DFT results

bare (110)-oriented molybdenum surface, Cl atom (bonded to 3 Mo of the surface) of the adsorbed product of the step HfCl4 → HfCl3* + Cl*, adsorbate coverage of 0.89 per nm² by RPBE ΔSCF on r2SCAN+rVV10 geometries (remark: its lab check passed, but had no case like this; the product may have lower forms) -> Cl 2p3/2 XPS peak position on a Fermi-referenced binding-energy scale calibrated with one measured line 199.42 eV
Y3Al5O12 garnet, substitutional Ni on the Al site (Ni_Al), Wyckoff 16a site with 6 O neighbours, mean distance 1.92 Å, under the most favourable growth conditions, Δμ_Ni = -1.31 eV and Δμ_Al = -6.84 eV relative to the elemental phases by r2SCAN with HSE06 band edges (remark: not checked against measurements) -> formation energy (charge +1, Fermi level at VBM) -1.31 eV, formation energy (charge 0, Fermi level at VBM) 0.77 eV, formation energy (charge -1, Fermi level at VBM) 3.35 eV, formation energy ΔE_f with the Fermi level at the center of the bandgap 0.23 eV
Hf2Ag (I4/mmm, #139), at the r2SCAN equilibrium geometry by HSE06 + Boltzmann transport with a constant mean free path (remark: not checked against measurements) -> three-axis average of the transverse orbital MR at a field-mean free path product of 100 T nm 0.41 %, three-axis average of the transverse orbital MR at a field-mean free path product of 1000 T nm 20 %, three-axis-averaged longitudinal orbital magnetoresistance at Bλ = 100 T·nm 0.41 %, three-axis-averaged longitudinal orbital magnetoresistance at Bλ = 1000 T·nm 16 %
bare (100)-oriented copper surface, ordered monolayer of the phosphonic acid C11H25O3P (R-PO(OH)2 → RPO3H* + ½ H2, R = undecyl) by rev-vdW-DF2 (remark: not checked against measurements; a small difference, which magnifies errors; at one density or more, a proton has passed between the heads, so the equation gives their average form) -> reaction energy per additional molecule as coverage goes from 4.51 to 5.26 nm⁻² (negative if favourable) -2.3 eV
unsupported monoclinic θ-Al2O3(-201) film (C2/m, 6 cation layers), clean slab, indexed to a 11.8 × 2.9 × 5.6 Å bulk cell by one-shot HSE06 on r2SCAN+rVV10 orbitals and geometries (remark: not checked against measurements) -> surface energy σ (mean of both faces) 1.26 J/m², energy relative to the bulk α (corundum, R-3c) phase 313.8 meV per cation, energy of the crystal that it was cut from relative to the bulk α (corundum, R-3c) phase 45.1 meV per cation
HCOO adsorbed on Ir(111) with an F precoverage of 11.6 nm⁻², supercell area of 1.03 nm² by rev-vdW-DF2 -> nearest surface Ir distance from adsorbate O 2.03 angstrom, oxygen–carbon bond length in the adsorbate 1.27 angstrom, carbon–hydrogen bond length in the adsorbate 1.10 angstrom
Al0.67Sc0.33N (wurtzite), Lu content 16.7% of cation sites, no applied stress, one quasirandom Al24Sc16Lu8N48 supercell, lowest-energy route found for polarity inversion of 48 f.u., path unconstrained by r2SCAN+rVV10 (remark: not checked against measurements) -> polarization switching barrier 43.1 meV per formula unit
gaseous TiCpBr, name: bromo(cyclopentadienyl)titanium by B2GP-PLYP-D3(BJ)//ωB97X-D3(BJ) (remark: not checked against measurements) -> vertical ionization energy 6.81 eV, IP_ad 6.75 eV, vertical electron affinity (VEA) 0.52 eV
tetragonal (P42/nmc) ZrO2 with In on 6.25% of the cation sites and Ta on 6.25% of the cation sites, stress-free, one quasi-random Zr28In2Ta2O64 cell by PBEsol (remark: not checked against measurements) -> average high-frequency dielectric constant ε_∞ 5.57
gaseous AsF2⁻, singlet, anion of: arsenic difluoride by ωB97X-D3(BJ) -> zero-point vibrational energy 0.084 eV
gaseous NbO2Cl, name: chlorodioxoniobium by binary-encounter-Bethe (BEB) theory on Hartree-Fock orbitals with an ωB97M-V threshold (remark: not checked against measurements; Hartree-Fock's electronic state may differ from DFT's) -> total electron-impact ionization cross section at the peak 9.72 Å², E(σ_max) for electron-impact ionization 84 eV
nitrided SiO2 film on the Si(001) substrate, Si atom (bonded to 3 O at 1.60 to 1.63 Å and 1 Se at 2.22 Å; bonded to the added Se; 2.2 Å into the amorphous SiO2 from the interface) at an N dangling bond (backed by two Si) with Se in place of the N (charge 0; 2.1 Å into the amorphous SiO2 from the interface) in a stack by PBEsol ΔSCF on HSE06 geometries (remark: atoms' shifts narrowly missed their lab check; one small model of the interface; the frozen core made Si's shifts 12% too large in test molecules; includes this model's interface dipole) -> ΔE_B(Si 2p) referenced to the mean E_B inside the Si without the defect 3.09 eV, Si 2p initial-state shift with respect to the average binding energy in the interior of the silicon without the defect 1.51 eV, final-state contribution to the Si 2p core-level shift relative to the mean line inside defect-free Si 1.58 eV
polar orthorhombic (Pca21) HfO2 with Al on 6.25% of the cation sites, Ti on 3.12% of the cation sites and compensating vacancies on 1.56% of the O sites, stress-free, one quasi-random Hf29Al2TiO63 cell by r2SCAN+rVV10 -> mass density 9.956 g/cm^3, effective frequency of the polar phonons 287 cm^-1
InGaZnO4 (P2/m, #10), Al–F complex (Al_Ga–F_i), Ga and Zn ordered in rows, charge -1, atom: O with 1 Ga at 1.81 Å, 1 Al at 1.90 Å, 2 Zn at 2.18 Å and 1 F at 2.27 Å, 1.9 Å from the defect by r2SCAN ΔSCF (remark: such values missed their lab check) -> ΔE_B(O 1s) relative to the same site in the perfect lattice -1.04 eV, O 1s core-level shift with respect to the site-averaged pristine bulk value -0.77 eV, initial-state term of ΔE_B(O 1s) (defective minus perfect crystal, same site) -1.23 eV, screening contribution to the O 1s binding-energy shift with respect to the corresponding site in the pristine crystal 0.19 eV
non-crystalline In–Ga–Zn oxide with [In]:[Ga]:[Zn] = 4:1:1, Zn atom (bonded to 4 O; to 5 O without the defect; 2.49 Å from the defect) at an O vacancy (charge +2; the missing O was bonded to 1 In, 1 Ga and 2 Zn; nearest metals In at 2.3 Å, Zn at 2.4 Å, Zn at 2.5 Å, Ga at 3.1 Å and Zn at 3.2 Å) by r2SCAN (remark: such values missed their lab check; a learned potential made the glass; includes a lasting rearrangement of the glass) -> zinc-67 quadrupolar coupling C_Q -18.3 MHz, quadrupolar asymmetry 0.73
SiHI2(ads) → SiI2(ads) + H(ads) on CoSi2(110) with mixed Co/Si termination by RPBE//rev-vdW-DF2 -> barrier height from the adsorbed reactant to the transition state 0.07 eV
cubic Y2O3 (Ia-3, #206), Ge–N complex (Ge_Y–N_O), charge state 0, C1 symmetry by PBEsol at r2SCAN's lattice (remark: the defect has a further local mode, which wasn't calculated) -> bond length r(N–Ge) in the defect centre 1.836 angstrom
acid-assisted Si–Cl hydrolysis of SiH3-Cl in water (acid: H3O⁺), explicit solvation by 3 further H2O, 1 mol dm⁻³ etchant, by an associative mechanism by ωB97M-V/SMD//B3LYP-D4 (remark: this method missed its lab check; probably too high, as the hydronium must stay beside the bond) -> ΔE‡_elec(gas) contribution to ΔG‡ (25 °C) 109.7 kJ mol⁻¹, continuum solvation component of the Gibbs free energy barrier at 25 °C -101.6 kJ mol⁻¹, ZPE contribution to ΔG‡ at 25 °C 4.6 kJ mol⁻¹, thermal enthalpy term ΔH‡_therm of the Gibbs energy of activation at 25 °C -5.0 kJ mol⁻¹, −TΔS‡ at 25 °C 56.2 kJ mol⁻¹
freestanding (110)-oriented film of rocksalt MgO (Fm-3m, 10 cation layers thick), (2×2) cell, 2 NH3(ads)/50 Å² on each side by r2SCAN+rVV10 (remark: not checked against measurements) -> mean cation–NH2 bond distance for 2-fold coordinated NH2 at the surface 2.09 angstrom, mean net Bader charge of NH2 bridging 2 cations at the surface -0.81 e, avg. bond length of surface O (CN = 4) 1.97 angstrom, ⟨q_Bader⟩ of surface O_4c -1.63 e, mean cation–OH bond distance for 4-fold coordinated OH at the surface 2.15 angstrom, mean net Bader charge of OH bridging 4 cations at the surface -0.88 e
beta-SiC, substitutional Ni on the Si site (Ni_Si), net spin moment: 2 μB for charge 0, 3 μB for charge -1 by DD-r2SCAN (remark: such values missed their lab check) -> vertical PL energy, conduction band electron captured by the defect at q = 0 1.27 eV, vertical optical ionization energy, electron to the conduction band, initial charge state -1 1.81 eV, photon energy of vertical emission on hole capture at charge -1, if radiative 0.79 eV, vertical photoionisation energy for hole release from charge state 0 1.33 eV
amorphous indium zinc oxide with an atomic In:Zn ratio of 1:5, Zn atom (bonded to 5 O at 2.03 to 2.12 Å), undefected host, quenched structure no. 1 by HSE06 on r2SCAN geometries (remark: such values missed their lab check; a learned potential made the glass) -> zinc-67 quadrupolar coupling C_Q 10.3 MHz
rutile TiO2, substitutional Se on the O site (Se_O) by r2SCAN with HSE06 band edges -> ZPL of the conduction-band-to-defect transition (initial charge state +5) 1.82 eV, Franck-Condon shift d_FC for capture of an electron by a center of charge +5 0.87 eV, mean phonon energy of the q → q − 1 electron-capture transition with q = +5 54 meV, lower-bound estimate of the Huang–Rhys parameter S for electron trapping in charge state +5 16.2, classical ΔE_b for nonradiative electron capture at charge +5 0.26 eV, emission bandwidth at 300 K for electron capture by a center of charge +5 0.58 eV
gas-phase ion-pair formation e⁻ + NbCl4(NHMe) → NbCl3(NHMe)⁺ + Cl⁻ + e⁻ by ωB97M-V//ωB97X-D3(BJ) (remark: not checked against measurements) -> thermodynamic threshold energy at 0 K 6.65 eV
amorphous SiO2 with a methylated surface, used as a model of SiOCH, having 2.8 Si-CH3 and 1.4 OH per square nanometer, reaction O-H* + Ru(EtCp)2 → O-Ru(EtCp)* + EtCpH (Ru(EtCp)2 = bis(ethylcyclopentadienyl)ruthenium) at a full inhibitor layer of (diethylamino)trimethylsilane (bound by SiMe3(NEt2) + H* → SiC3H9* + C4H11N; 0.7 per nm²), 1.45 nm² supercell, gas pressure 10 Pa by transition-state theory on optB88-vdW//r2SCAN+rVV10 (remark: not checked against measurements; one patch of a glass that a learned potential made; the slab may have a lower form; with estimated vibrations) -> Arrhenius parameter E_a for the rate constant from the adsorbed state at 250 °C 2.31 eV, log10 of the first-order rate constant for reaction of the adsorbed species, in s⁻¹, at 250 °C -9.1, log10 of the backward rate constant (s⁻¹) at 250 °C 6.9, E_A (Arrhenius) for volatile product desorption at 250 °C 1.35 eV, lg(k_des/s⁻¹) for gaseous product desorption, T = 250 °C 6.2, log10 of the reaction probability at 250 °C -18.8
wurtzite Al0.67Sc0.33N doped with Mg on 6.25% of cation sites and charge-compensated by vacancies on 2.08% of the N sites, single-domain, fully relaxed Al29Sc16Mg3N47 supercell, one special quasi-random structure by r2SCAN (remark: not checked against measurements) -> elastic stiffness constant C11 284 GPa, elastic stiffness constant C12 138 GPa, elastic stiffness constant C13 122 GPa, elastic stiffness constant C33 185 GPa, elastic stiffness constant C44 94 GPa
polar orthorhombic (Pca21) Hf0.5Zr0.5O2 with Se on 3.12% of the anion sites, cell and ions relaxed to zero stress, single Hf16Zr16O62Se2 SQS cell by PBEsol (remark: not checked against measurements) -> VRH bulk modulus 200 GPa, G_VRH 87 GPa
gas-phase reaction W(NEt2)6 + H2O → W(NEt2)5(OH) + HNEt2 by PBE0-D3(BJ) -> transition-state imaginary wavenumber (magnitude) 188 cm^-1, O-H distance of the breaking bond at the TS 1.489 angstrom, W-N distance of the breaking bond at the TS 2.543 angstrom, internuclear distance of the partially formed N-H bond in the activated complex 1.061 angstrom, internuclear distance of the partially formed W-O bond in the activated complex 2.676 angstrom
W guest atoms at the symmetric (11-22)[1-100] tilt boundary of hcp Ru, sitting substitutionally on Ru positions, solute excess counted as 4.23 solute atoms per nm² by r2SCAN -> min. W-Ru interatomic distance, d_min 2.64 angstrom, Bader charge of the W solute 0.88 e, expansion normal to the boundary relative to the clean boundary 0.04 angstrom
reaction HF* → F* + H* on N-terminated ε-TaN(10-11) by rev-vdW-DF2 (remark: this method missed its lab check; no saddle, as the path falls straight to the products; a reactant or product has no intact minimum) -> maximum energy along the proposed reaction path, relative to the gas-phase reactant -0.79 eV
gas-phase reaction InCl3 + H2S → InCl2(SH) + HCl by PBE0-D3(BJ) (remark: not checked against measurements) -> ΔH_298K for the reaction 12.9 kJ mol⁻¹, reaction entropy ΔS_r (298 K, 1 bar) 6 J/(mol K)
wurtzite AlN with Sc on 50% of the cation sites, (0001) film at -1% biaxial strain, one quasi-random Al24Sc24N48 cell by r2SCAN+rVV10 (remark: this method missed its lab check) -> high-frequency dielectric constant perpendicular to the c axis 5.32, ion-clamped dielectric constant parallel to c 5.64
bare InP(110) surface, Cl atom (bonded to Hf, and to In of the surface; one of 2 alike) of intact adsorbed HfCl4, adsorbate coverage of 0.68 per nm² by PBEsol ΔSCF on r2SCAN+rVV10 geometries (remark: its lab check passed, but had no case like this) -> Cl 2p3/2 core ionization energy (relative to the vacuum level of the surface with no adsorbate, calibrated using one experimental peak) 203.82 eV